Simulation summary

When ZrCrAl6 in P4/mmm is calculated with GGA-PBEsol, the magnetic moment is 0.2 μB per atom.

When cubic NbRuCoTi intermetallic in F4̄3m is calculated with DFT-LDA (remark: not the ground state), the magnetic moment is 0.3 μB per atom.